{"formula": "AlNbMoO7", "sg": "P21", "xc": "r²SCAN+rVV10", "formation energy [eV per atom]": -2.68}
{"formula": "orthorhombic ZnCa2O3", "sg": "No. 36", "xc": "DFT-r2SCAN", "formation energy [eV per atom]": -2.60}
{"formula": "MgHf3Mo", "sg": "P4/mmm", "xc": "DFT-r2SCAN", "formation energy [eV per atom]": 0.05}
{"formula": "orthorhombic MoNiO3", "sg": "No. 62", "xc": "r²SCAN+U", "formation energy [eV per atom]": -1.59}
{"formula": "zinc blende lithium iodide", "sg": "No. 216", "xc": "r²SCAN+rVV10", "formation energy [eV per atom]": -1.36, "lab value": "LiI (cubic, Fm-3m): formation enthalpy -270.3 kJ/mol, or -1.401 eV/atom (298 K)"}
{"formula": "YNi2F7", "sg": "P212121", "xc": "r²SCAN+U", "formation energy [eV per atom]": -3.13}
{"formula": "trigonal TiInMn2Te5", "sg": "No. 143", "xc": "r²SCAN+rVV10", "formation energy [eV per atom]": -0.59}
{"formula": "monoclinic MoHfO4", "sg": "No. 14", "xc": "r²SCAN+U", "formation energy [eV per atom]": -2.95}
{"formula": "h-magnesium oxide", "xc": "DFT-r2SCAN", "formation energy [eV per atom]": -2.91, "lab value": "MgO (Fm-3m): formation enthalpy -601.7 kJ/mol (298 K, coarse-crystalline)"}
{"formula": "orthorhombic Mo2FeO4", "sg": "No. 46", "xc": "DFT-r2SCAN", "formation energy [eV per atom]": -1.67}
{"formula": "monoclinic Ag3LuBr6", "sg": "No. 14", "xc": "r²SCAN+rVV10", "formation energy [eV per atom]": -1.05}
{"formula": "orthorhombic RhBiO3", "sg": "No. 62", "xc": "DFT-r2SCAN", "formation energy [eV per atom]": -1.07}